Computed values

With HSE06, we obtain for orthorhombic ThOs₂P₂ (Pnma) a computed band gap of 0.62 eV. With rev-vdW-DF2, we obtain for β-AuSe a computed band gap of 0.00 eV. In the lab, it shows a band gap of 0.6 eV (α, bulk). Calculations on tetragonal Zn₂AsCl (I4̄2d) with HSE06 yield a computed band gap of 2.29 eV. With DD-r2SCANH with spin-orbit coupling, we obtain for InSi2P (Pmn21) a computed band gap of 1.39 eV.